DFT results

a-Hf$_{0.4}$La$_{0.25}$Ta$_{0.23}$Sr$_{0.12}$O$_{1.87}$ by r2SCAN+rVV10 (remark: a learned potential made the glass) → density 7.700 g/cm³, Young's modulus 102 GPa, mean coordination of the cations 6.57, mean bond length 2.262 Å, formation energy -3.56 eV/atom